{"formula": "Sc-doped polar orthorhombic HfO₂ (Pca2₁) with Sc on 6.25% of cation sites and charge-compensating vacancies on 1.56% of O sites", "case": "(111) film at +3% biaxial strain, one quasi-random Hf30Sc2O63 cell", "xc": "PBEsol", "remark": "not checked against measurements", "mean static k value at fixed strain": 28.9, "through-thickness static dielectric constant at fixed strain": 26.3, "mean high-frequency relative permittivity": 5.07, "static dielectric constant along the long a axis at fixed strain": 21.8, "ε_22(0), electronic plus ionic, at fixed strain": 30.4, "static relative permittivity ε_r along the polar c-axis at constant strain": 34.4}
{"formula": "vacancy-compensated Mg-doped ZrO₂ (monoclinic, P21/c) with 6.25% Mg on cation sites and 3.12% vacancies on O sites", "case": "clamped to the polar phase's (001) plane at -2% biaxial strain, in its own lowest orientation, one quasi-random Zr30Mg2O62 cell", "xc": "r²SCAN+rVV10", "remark": "not checked against measurements", "mean static k value at fixed strain": 18.2, "static permittivity normal to the film at fixed strain, with its long axis along the film's normal and its twofold axis in the film's plane": 16.1, "mean high-frequency relative permittivity": 4.74, "lowest principal low-frequency permittivity at constant strain, electronic plus ionic": 16.0, "intermediate principal clamped static permittivity ε^S": 19.0, "largest principal static dielectric constant at fixed strain": 19.6}
{"formula": "dual cation-doped m-ZrO₂ (P21/c) with La on 12.5% and Si on 6.25% of cation sites and charge-compensating vacancies on 3.12% of O sites", "case": "stress-free, one quasi-random Zr26La4Si2O62 cell", "xc": "HSE06", "mean static k value at fixed strain": 21.6, "lowest principal low-frequency permittivity at constant strain, electronic plus ionic": 18.6, "intermediate principal clamped static permittivity ε^S": 21.7, "largest principal static dielectric constant at fixed strain": 24.6}
{"formula": "tetragonal P42/nmc Hf₀.₅Zr₀.₅O₂ with Dy substituting 6.25% of the cation sites and charge-compensating vacancies on 1.56% of the O sites", "case": "stress-free, one quasi-random Hf15Zr15Dy2O63 cell", "xc": "PBEsol", "remark": "the same calculation in r2SCAN+rVV10 missed its lab check", "mean static k value at fixed strain": 49.4, "lowest principal low-frequency permittivity at constant strain, electronic plus ionic": 22.3, "intermediate principal clamped static permittivity ε^S": 56.8, "largest principal static dielectric constant at fixed strain": 69.0}
{"formula": "Ga-doped polar orthorhombic ZrO₂ (Pca2₁) with Ga on 6.25% of cation sites and charge-compensating vacancies on 1.56% of O sites", "case": "(001) film at +2% biaxial strain, one quasi-random Zr30Ga2O63 cell", "xc": "r²SCAN+rVV10", "remark": "not checked against measurements", "mean static k value at fixed strain": 29.8, "through-thickness static dielectric constant at fixed strain": 35.1, "mean high-frequency relative permittivity": 4.96, "static dielectric constant along the long a axis at fixed strain": 21.6, "ε_22(0), electronic plus ionic, at fixed strain": 32.6, "static relative permittivity ε_r along the polar c-axis at constant strain": 35.1}
{"formula": "P42/nmc HfO₂ with 25 cation% Zr layered plane by plane into adjacent cation planes normal to the polar phase's c-axis", "case": "stress-free, Hf24Zr8O64 cell", "xc": "r²SCAN+rVV10", "remark": "this method missed its lab check; functionals disagree widely", "mean static k value at fixed strain": 69.3, "lowest principal low-frequency permittivity at constant strain, electronic plus ionic": 17.3, "intermediate principal clamped static permittivity ε^S": 92.9, "largest principal static dielectric constant at fixed strain": 97.7}
{"formula": "tetragonal P42/nmc Hf₀.₅Zr₀.₅O₂ with Ba substituting 3.12% of the cation sites and charge-compensating vacancies on 1.56% of the O sites", "case": "stress-free, one quasi-random Zr16Hf15BaO63 cell", "xc": "r²SCAN", "remark": "the same calculation in r2SCAN+rVV10 missed its lab check; the tetragonal cell is distorted, and is tetragonal only on average", "mean static k value at fixed strain": 33.1, "lowest principal low-frequency permittivity at constant strain, electronic plus ionic": 25.6, "intermediate principal clamped static permittivity ε^S": 34.2, "largest principal static dielectric constant at fixed strain": 39.4}
{"formula": "SrTiO₃ with the perovskite structure", "case": "(111) film clamped to the lattice of CaRuO3, space group P-1, pseudocubic axes a ≤ b ≤ c, single domain at 0 K and fixed strain", "xc": "LDA", "remark": "the same calculation in r2SCAN+rVV10 missed its lab check; functionals disagree over twofold along one direction; omits the quantum motion that keeps real SrTiO3 non-polar", "mean static dielectric constant ε_0": 184, "static dielectric constant ε_s normal to the film plane": 218, "static relative permittivity along the a axis": 186, "b-axis static dielectric constant": 189, "total (ionic + electronic) dielectric constant in the c direction": 177}
{"formula": "tetragonal P42/nmc ZrO₂ with Ca substituting 3.12% of the cation sites and charge-compensating vacancies on 1.56% of the O sites", "case": "clamped to the polar phase's (001) plane at -1% biaxial strain, in its own lowest orientation, one quasi-random Zr31CaO63 cell", "xc": "r²SCAN+rVV10", "remark": "this method missed its lab check", "mean static k value at fixed strain": 42.3, "static κ normal to the film at fixed strain, in-plane fourfold axis": 56.5, "lowest principal low-frequency permittivity at constant strain, electronic plus ionic": 19.4, "intermediate principal clamped static permittivity ε^S": 49.7, "largest principal static dielectric constant at fixed strain": 57.9}
{"formula": "anatase-type TiO₂ with Ti-site co-doping by 1 Mg and 2 Ta per 16 formula units", "case": "lowest arrangement found, stress-free, space group P-4m2, the ideal anatase cell's axes a ≤ b, single domain at 0 K and fixed strain", "xc": "LDA", "remark": "the same calculation in r2SCAN+rVV10 missed its lab check", "mean static dielectric constant ε_0": 41.2, "static relative permittivity along the a axis": 50.3, "b-axis static dielectric constant": 50.3, "total (ionic + electronic) dielectric constant in the c direction": 23.0}
{"formula": "tetragonal polymorph of ZrO₂ (P42/nmc) with 6.25% of its cation sites taken by La and 6.25% by Nb", "case": "clamped to the polar phase's (001) plane at -2% biaxial strain, in its own lowest orientation, one quasi-random Zr28La2Nb2O64 cell", "xc": "PBEsol", "remark": "the same calculation in r2SCAN+rVV10 missed its lab check", "mean static k value at fixed strain": 42.0, "static ε_33^S/ε_0 (axis 3 along both the film normal and the fourfold axis)": 24.8, "lowest principal low-frequency permittivity at constant strain, electronic plus ionic": 24.7, "intermediate principal clamped static permittivity ε^S": 45.5, "largest principal static dielectric constant at fixed strain": 55.9}
{"formula": "Ba-substituted perovskite SrTiO₃ (3 Ba on Sr sites per 4 formula units)", "case": "lowest arrangement found, (001) film clamped to the lattice of SrVO3, space group P4mm, pseudocubic axes a ≤ b, single domain at 0 K and fixed strain", "xc": "PBEsol", "remark": "the same calculation in r2SCAN+rVV10 missed its lab check; functionals give different forms of the perovskite cell; for one orientation of the dopants; the cell is polar, so this may be a frozen ferroelectric's response; omits the quantum motion that keeps real SrTiO3 non-polar", "mean static dielectric constant ε_0": 41.5, "static dielectric constant ε_s normal to the film plane": 19.6, "static relative permittivity along the a axis": 52.5, "b-axis static dielectric constant": 52.5, "total (ionic + electronic) dielectric constant in the c direction": 19.6}